formula	symmetry	case	functional	result	observed
La5Cu3GaSi4BrF	R-3m	-	r2SCAN+rVV10	ρ 5.79 g/cc; ΔE vs. competing phases 29 meV per atom; cohesive energy Ec 5.07 eV per atom; DOS at the Fermi level 0.49 per eV per atom	-
NaV2O5	Pnma	-	r²SCAN	largest site-resolved magnetic moment 0.43 Bohr magnetons; μ0M 0.00 T; lowest energy among non-FM spin configurations, referenced to FM -1 meV per magnetic atom	-
Bi3GaO6	Cmc21	-	r²SCAN	net magnetization 0.00 μB per atom	-
Zr3V2Si3C	P63/mcm	-	GGA-PBEsol	ρ 5.97 g/cc; ΔE vs. competing phases 6 meV per atom; DOS at the Fermi level 0.26 per eV per atom	-
VW2O6	P42/mnm	-	r²SCAN	bulk modulus K 267 GPa	-
CaAg3Ta11O30	R3	-	r²SCAN	E_form -2.83 eV per atom	-
ordered In0.8Ga0.2As	I-4	-	r2SCAN+rVV10	ρ 5.58 g/cc; ΔE vs. competing phases 6 meV per atom; cohesive energy Ec 3.26 eV per atom	-
Pd3Ag	Pm-3m	(110) surface	r²SCAN	surface energy γ 1.60 J/m^2	-
Na2Sr2(O2)3	I213	-	r²SCAN	cell volume per atom 13.3 Å³/atom	-
YRh2As	Pnma	-	r2SCAN+rVV10	shear modulus of elasticity 55 GPa; Young's modulus 148 GPa	-
SrLaSc3RuSn2	P4/mmm	-	r²SCAN	bulk modulus K 59 GPa	-
Ba8GdZrTi5TaO24	Cm	-	r²SCAN	ρ 6.40 g/cc; ΔE vs. competing phases 13 meV per atom; cohesive energy Ec 6.56 eV per atom	-
NbNi	R-3m	-	r²SCAN	E_form -0.20 eV per atom	NbNi (phase not stated): formation enthalpy -45.2 kJ/mol
Sr2InO3Cl	P4/nmm	-	r2SCAN+rVV10	E_form -2.64 eV per atom	-
BeSiP2	Pna21	-	DD-r2SCANH	difference between the lowest direct and fundamental band gaps (E_dir − Eg) in DD-r2SCANH 0.19 eV	-
Zr3GaN	Cmcm	neutral missing N atom (V_N)	r²SCAN	change in net magnetic moment per vacancy 0.00 Bohr magnetons	-
Ni5SiBi (010)	Cmcm	-	RPBE	DFT (RPBE) adsorption energy for O* 2.30 eV; energy of adsorption of OH (GGA-RPBE) 1.11 eV; RPBE adsorption energy difference ΔE_O − ΔE_OH 1.20 eV	-
ThSiC2	Pbca	-	r²SCAN	net magnetization 0.00 μB per atom	-
Na5Li(C2O4)3	P-1	-	r2SCAN+rVV10	computed band-gap energy 3.60 eV	-
VO(AsO4)	P21/c	-	r2SCAN+rVV10	shear modulus of elasticity 28 GPa; Young's modulus 66 GPa	-
B2AsP	I-42d	-	G0W0 with spin-orbit coupling	computed band-gap energy 2.01 eV	-
CuMgBeInTe4	I-4	-	r2SCAN+rVV10	cell volume per atom 28.6 Å³/atom	-
AgFe2F7	P-1	-	r²SCAN	largest site-resolved magnetic moment 3.99 Bohr magnetons; μ0M 0.00 T; lowest energy among non-FM spin configurations, referenced to FM -114 meV per magnetic atom	-
LiY6Mg22	Fm-3m	-	r²SCAN	bulk modulus K 43 GPa	-
ZnTi3N4	R3m	-	r²SCAN	cell volume per atom 10.0 Å³/atom	-
CuNb2O6 (001)	C2/c	-	r²SCAN	surface energy γ 0.66 J/m^2	-
Sc8ThGe2S8	P2/m	-	r²SCAN	cell volume per atom 20.3 Å³/atom	-
YCu2ScSe4	P3m1	-	HSE	cell volume per atom 22.3 Å³/atom	-
MgZnSnIrSbO8 (120)	P212121	-	r²SCAN	E_vac − E_VBM 5.43 eV	-
Pt3Sn2	Cmcm	-	r²SCAN	ρ 14.46 g/cc; ΔE vs. competing phases 24 meV per atom; cohesive energy Ec 5.21 eV per atom; DOS at the Fermi level 0.35 per eV per atom	-
WO3	R3c	-	r²SCAN	effective static dielectric constant seen by a point charge 35.2	-
Nb3Al2C	P4132	(310) surface	r2SCAN+rVV10	E_vac − EF 4.20 eV	-